DD-r2SCANH with spin-orbit coupling gives tetragonal AgZn2GaS4 [I-4] a calculated band gap of 2.86 eV.
r2SCANh gives tetragonal Zn32O16TeS15 [I-4] a calculated band gap of 2.10 eV.
r2SCAN+rVV10 gives chalcopyrite lithium aluminum telluride a calculated band gap of 2.66 eV.
As measured, Cu2CdGeS4 (Pmn21) has a band gap of 2.05 eV (orthorhombic). DD-RSH-CAM with spin-orbit coupling gives wurtzite-stannite copper cadmium germanium sulfide [Pmn2_1] a calculated band gap of 2.25 eV.
DD-RSH-CAM with spin-orbit coupling gives monoclinic K2CdSnO4 [P2/c] a calculated band gap of 4.89 eV.
G0W0 with spin-orbit coupling gives monoclinic ordered SrSe0.25S0.75 [C2/m] a calculated band gap of 4.15 eV.
hybrid DFT (HSE06) gives monoclinic Mg2Si2As3P [C2] a calculated band gap of 1.80 eV.
hybrid DFT (HSE06) predicts that cubic BaSrHfSnO6 [F-43m] has a calculated band gap of 5.87 eV.
hybrid DFT (HSE06) predicts that orthorhombic CdBeSe2 [Pna2_1] has a calculated band gap of 2.87 eV.
hybrid DFT (HSE06) gives tetragonal tricadmium silicate [P4/nmm] a calculated band gap of 2.55 eV.
hybrid DFT (HSE06) predicts that triclinic Pr17Dy6YO36 [P1] (remark: 4f levels left out) has a calculated band gap of 5.39 eV.
G0W0 with spin-orbit coupling predicts that orthorhombic BWO [Aea2] has a calculated band gap of 3.42 eV.
In the lab, Y2MgS4 (phase not stated) shows a band gap of 2.38 eV (monoclinic). DD-RSH-CAM with spin-orbit coupling gives orthorhombic Y2MgS4 [Pnma] a calculated band gap of 4.17 eV.
hybrid DFT (HSE06) gives MgCdZn2S4 [Pc] a calculated band gap of 3.34 eV.
DD-r2SCANH with spin-orbit coupling gives orthorhombic Li3BiSiO5 [Pna2_1] a calculated band gap of 5.08 eV.
DFT (r2SCAN) gives triclinic Cd8Zn8OSe8S7 [P1] (no spin) a calculated band gap of 0.67 eV.